Q: What does PBEsol give for gallium at the gold position in AuRhFe2 (P4/mmm) (1 out of 8)?
A: The average DOS within approximately ±0.4 eV of the Fermi level is 0.815 states/eV per atom, the degree of spin polarisation around EF is -32.11 %, the net spin magnetic moment per cell is 51.5 μB and the maximum local spin moment is 2.904 μB.

Task: estimate the PBEsol result for MoTa3 (Immm).
Answer: V/N 17.0 Å3/atom

Task: estimate the r2SCAN result for Ta3Nb4Co6 (R-3m) (remark: without LO-TO splitting).
Answer: maximum zone-center phonon frequency (no LO-TO splitting) 310 1/cm

Task: estimate the LDA result for sulfur at the bromine position (3-fold site) in CaLi2Br4 (C2/m) (1 out of 20).
Answer: net spin magnetic moment per cell 1 μB and maximum local spin moment 0.820 μB

Q: What does r2SCAN give for Al4GaP4As (Cm)?
A: The harmonic mean of the directional hole effective masses is 0.356 m0.

Q: What does HSE06 give for Hg3ZnSe2Te2 (R3m)?
A: The theoretical band-gap energy is 0.00 eV.

Task: estimate the r2SCAN result for a GaAg3Au3(10-11) slab (P63/m) (thickness t = 7.6 Å) (remark: doubtful: it includes the strain energy of another functional's geometry).
Answer: γ_surf 1.07 J m⁻²

Q: What does mBEEF give for an AlAg2(010) slab (Cm) (thickness t = 8.7 Å)?
A: The E_vac − EF is 4.34 eV.

Task: estimate the r2SCAN result for a Zn4Pd5Pt4(110) slab (I4/m) (thickness t = 13.7 Å).
Answer: average DOS within approximately ±0.2 eV of the Fermi level 0.557 states/eV per atom

Task: estimate the HSE06 result for a Ni4ZrP2(001) slab (P42/mnm) (thickness t = 8.9 Å).
Answer: theoretical band-gap energy 0.00 eV

Task: estimate the HSE06 result for a Zn3Cu2Sc2(100) slab (C2/m) (thickness t = 4.2 Å).
Answer: theoretical band-gap energy 0.00 eV

Q: What does PBEsol+DMFT give for a MoFe2(10-10) slab (P63/mmc) (thickness t = 4.0 Å)?
A: The maximum long-time d-shell magnetic moment in the paramagnetic phase is 1.917 μB, the maximum instantaneous local moment of a d shell is 2.443 μB and the quasiparticle mass enhancement factor m*/mb is 2.773.

Q: What does HSE06 give for a neutral aluminum-on-indium antisite (site 2 of 2) in Al2InN3 (R3) (24-atom cell, chemical potentials of the pure elements) (remark: doubtful: it includes the strain energy of another functional's geometry)?
A: The energy of formation is -3.45 eV.

Q: What does r2SCAN give for the (010) surface of LaSb2 (P21/c) (7.3 Å film)?
A: The E_vac − EF is 3.62 eV.

Q: What does PBEsol give for FeCa6N5 (P63/mcm)?
A: The average DOS within approximately ±0.4 eV of the Fermi level is 0.287 states/eV per atom, the degree of spin polarisation around EF is 36.91 % and the maximum local spin moment is 1.959 μB.

Task: estimate the PBEsol result for CaKRbH4 (I4mm).
Answer: shear modulus (VRH average) 13.90 GPa, Hill-averaged Young's modulus 33.83 GPa, elastic stiffness c11 44.76 GPa, elastic stiffness c12 7.10 GPa and elastic stiffness c13 9.14 GPa

Q: What does PBEsol give for MnZrBa2O6 (Fm-3m) (remark: not the ground state)?
A: The shear modulus (VRH average) is 107.8 GPa, the Hill-averaged Young's modulus is 268.1 GPa, the elastic stiffness c11 is 324.2 GPa, the elastic stiffness c12 is 98.94 GPa, the elastic stiffness c44 is 104.8 GPa and the highest Γ-point phonon frequency of the simulation cell is 749.5 1/cm.

Task: estimate the r2SCAN result for Ni2PtRh (P4mm).
Answer: net spin moment 0.72 μ_B/atom

Task: estimate the r2SCAN result for molybdenum at the iron position in Co7Fe (Fm-3m) (1 out of 4).
Answer: cell parameter a 7.072 Å, average distance from the dopant site to its 12 nearest neighbors 2.532 Å and volume change per atom 1.014 %

Task: estimate the HSE06 result for Ga substituting for Si in LaIrSiN (P4/nmm) (1 in 8).
Answer: average DOS within approximately ±0.4 eV of the Fermi level 0.256 states/eV per atom

Q: What does r2SCAN give for scandium at the zirconium position in InZr2N (P63/mmc) (1 out of 16)?
A: The cell parameter a is 3.295 Å, the c lattice constant is 14.86 Å, the average distance from the dopant site to its 3 nearest neighbors is 2.238 Å and the volume change per atom is -0.072 %.

Task: estimate the LDA (VWN) result for BiPd12Y2Sb (I4/mmm).
Answer: average DOS within approximately ±0.4 eV of the Fermi level 0.443 states/eV per atom

Task: estimate the PBEsol+SOC result for 1T-TaS2 (remark: doubtful: the cell's symmetry or starting geometry may have kept it from a lower structure).
Answer: average DOS within approximately ±0.4 eV of the Fermi level 0.473 states/eV per atom

Task: estimate the PBEsol result for Bi substituting for Sb in BaSbAs2 (C2/m) (1 in 8).
Answer: substitution energy 0.22 eV

Q: What does TPSS give for neutral hydrogen in an interstitial position in NbAuS3 (Cmcm) (30-atom cell, chemical potentials of the pure elements) (remark: doubtful: it includes the strain energy of another functional's geometry)?
A: The energy of formation is 0.78 eV.

Task: estimate the HISS+SOC result for a HgBa2PSb(100) slab (P21/m) (thickness t = 7.6 Å).
Answer: ionization energy 3.35 eV

Task: estimate the r2SCAN result for copper at the zinc position in ZnAg2ScF7 (Imm2) (1 out of 4).
Answer: substitution energy 2.30 eV

Q: What does PBEsol give for the neutral palladium vacancy in In4PdCa (P21/m) (supercell size: 24 atoms)?
A: The average DOS within approximately ±0.4 eV of the Fermi level is 0.396 states/eV per atom.

Task: estimate the MACE-MPA-0 (machine-learned potential) result for CuAuAg3 (C2/c).
Answer: shear modulus (VRH average) 25.09 GPa, Hill-averaged Young's modulus 69.31 GPa, highest Γ-point phonon frequency of the simulation cell 166.9 1/cm, ν_VRH 0.381, speed of sound (longitudinal, polycrystalline) 3.374 km s⁻¹ and vt (polycrystal) 1.479 km s⁻¹

Task: estimate the vdW-DF-cx result for a Pt4La3Ge2(010) slab (C2/m) (thickness t = 8.6 Å).
Answer: average DOS within approximately ±0.2 eV of the Fermi level 0.752 states/eV per atom

Q: What does WC give for InZn2La2 (P4/mbm)?
A: The average DOS within approximately ±0.4 eV of the Fermi level is 0.846 states/eV per atom.

Q: What does r2SCAN give for CoFe6 (I4/mmm)?
A: The V/N is 11.6 Å3/atom.